[r2SCAN+rVV10] otherwise H-covered AlN(0001), reaction GaCl(g) + NH2* → NH(GaHCl)* (insertion in a surface bond) at a surface Al atom, H on three top atoms in four, a neighbouring Al bears H, 1.00 nm² cell (remark: the surface rearranged as it relaxed): TS distance between the Ga and N atoms that become bonded = 2.93 angstrom, TS distance between the Ga and H atoms that become bonded = 1.59 angstrom, R(N-H) in the transition-state geometry, bond broken = 1.86 angstrom, lower bound on the imaginary frequency of the transition state = 907 cm-1